DFT results

Q: What does r²SCAN give for the Zn2I5Cl (011) surface in P21/m?
A: The surface energy γ is 0.1 J/m2.

Task: estimate the r2SCAN, from the Fermi surface result for the sodium nickel silicide Na6NiSi2 in P-3m1.
Answer: mean plasma frequency 4.32 eV

Q: What does r2SCAN+rVV10 give for the intermetallic Ag2Sn (01-11) surface in P-3m1?
A: The surface energy γ is 0.7 J/m2.

Task: estimate the r²SCAN result for the manganese nickel gallium boride Mn2NiGa2B2 in P2/m.
Answer: computed bandgap energy 0.0 eV

Q: What does HSE06 give for the lithium erbium oxide Li5ErO4 in P2/c (remark: 4f levels left out)?
A: The computed bandgap energy is 6.8 eV.

Q: What does r²SCAN give for the sodium lithium silver antimonide NaLi3Ag2Sb2 in P-4m2?
A: The mass per unit volume is 5.48 g/cc, the decomposition energy ΔEd (compound minus competing phases) is 17 meV/atom and the cohesive energy Ec is 2.55 eV atom⁻¹.

Task: estimate the r²SCAN result for intermetallic CoGa2 in P4/mmm.
Answer: modulus of rigidity 72 GPa and Young modulus 184 GPa

Q: What does r²SCAN give for intermetallic CoBe4 in I4/m?
A: The E_form is -0.2 eV atom⁻¹.

In experiments on ZrO2 (monoclinic, P21/c), the formation enthalpy is -258.5 kcal/mol (298 K).
Task: estimate the r²SCAN result for anatase-type ZrO2 in I41/amd.
Answer: E_form -3.7 eV atom⁻¹

Task: estimate the r2SCANh result for Re3CoOs in P21/m.
Answer: cell volume per atom 14 Å³/atom

Task: estimate the r²SCAN result for TiGeF6 in Cc.
Answer: magnetization M 0.0 μB per atom

Q: What does r2SCAN, of the electrons alone, at long wavelengths give for Zn2Si5O12 in P21?
A: The linear birefringence is 0.018 and the refractive index (RI) is 1.565.